Computed values

| Formula | Space group | System | Theory | Remark | Mean electron mass [electron masses] |
|---|---|---|---|---|---|
| RbLiHfF6 | P312 | - | DFT-HSE06 | - | 0.62 |
| C12H10Cl2HgN2O4 | P-1 | at 1.5 GPa | rVV10 | doubtful | 3.42 |
| SrZrF6 | R-3 | - | GAM | doubtful | 3.96 |
| Al2GeSe | I-42d | -2.4% biaxial strain in the (001) plane | DFT-r2SCAN | - | 0.33 |